compound  space group  system  method  remark  result
otherwise clean Si(001)-2×1, with one P atom just under the site  -  reaction SiH2Cl* → SiH2* + Cl* (decomposition of an adsorbed fragment; the group's Cl moves to a surface Si atom that is three or more bonds from its site, and its Si atom bonds to a surface Si atom that is two bonds from its site) at the two atoms of one dimer (Si-SiH2Cl and Si-Cl), 2.36 nm² cell  RPBE//r2SCAN+rVV10  not checked against measurements; a state with two lone dangling bonds may have a lower, spin-polarized form; its electronic state is in doubt  reaction energy -0.54 eV
hydroxylated monoclinic HfO2(-111) surface (2.3 terminal OH/nm², 2.3 bridging OH/nm²)  -  surface O atom (bonded to 3 Hf, and to Ru of the adsorbate; 1.3 Å below the adsorbate-free surface's top heavy atom) beside intact adsorbed RuO4, adsorbed at an areal density of 0.76/nm²  PBEsol ΔSCF on r2SCAN+rVV10 geometries  its lab check passed, but had no case like this  core-level O 1s binding energy (from the vacuum level of the adsorbate-free surface, calibrated to one measured line) 535.29 eV; core-level O 1s binding-energy shift (relative to the substrate's own line) -0.06 eV
amorphous InGaZnO4  -  Zn atom (bonded to 5 O; 3.26 Å from the defect) at an O vacancy holding one H (charge +1; as H on metal; the missing O was bonded to 1 In, 1 Ga and 2 Zn; nearest metals Ga at 2.0 Å, Zn at 2.2 Å, Zn at 2.4 Å, In at 3.0 Å and Ga at 3.1 Å)  HSE06 on r2SCAN geometries  such values missed their lab check; a learned potential made the glass  quadrupole coupling C_Q of ⁶⁷Zn 16.3 MHz
gas-phase reaction Zr(nPr)Cl3 → ZrCl3 + nPr  -  -  CCSD(T)//PBE0-D3(BJ)  not checked against measurements  bond dissociation enthalpy at 298 K 281.3 kJ/mol
RhSi  Pnma  free-standing 0.32 nm thick (001) film, 4 atomic layers, both faces Si-terminated and cut 0.93 Å above the next Rh layer, 300 K, current along [010]  PBEsol + non-self-consistent spin-orbit coupling on rescaled r2SCAN geometries  not checked against measurements; the relaxation wasn't fully converged; functionals differ widely on its moments  ballistic conductance per width (Fermi level shifted by -0.2 eV) 3.53 G₀/nm; ballistic conductance per width (Fermi level shifted by -0.1 eV) 4.74 G₀/nm; ballistic conductance per width (Fermi level shifted by +0.1 eV) 4.53 G₀/nm; ballistic conductance per width (Fermi level shifted by +0.2 eV) 3.88 G₀/nm
SiGe (F-43m) with Bi on 3.12% of the Si sites (7.3×10²⁰ cm⁻³)  -  ordered alloy, periodic array of neutral dopants, at the undoped r2SCAN lattice, no spin-orbit coupling  LAK on r2SCAN geometries  not checked against measurements; the band is ill-defined at some k-points; the mass is rough, as the band is strongly mixed  band velocity relative to the undoped band's (corrected for the array's band folding, at the Fermi surface) 0.93
zincblende GaP  -  complex of oxygen incorporated on the phosphorus sublattice and a gallium-site vacancy, most favourable atomic arrangement for each defect charge  DD-r2SCAN  not checked against measurements  lowest principal value of the elastic dipole (positive if it expands the crystal) (charge 0) -16.9 eV; middle principal value of the elastic dipole (positive if it expands the crystal) (charge 0) -16.9 eV; highest principal value of the elastic dipole (positive if it expands the crystal) (charge 0) -1.0 eV
near-interface oxygen vacancy in a-HfO2/a-InGa3Zn2O8  -  distance to interface 1 = 1.4 Å, in a-InGa3Zn2O8, neighbors 2 × Ga, 1 × Hf, E_F − E_VBM(a-InGa3Zn2O8) = 0, μ from the O2 molecule  DFT (r2SCAN)  one site in one model; includes a wider rearrangement of the stack; not converged with the cell's size; not checked against measurements  formation energy (charge 0) 3.03 eV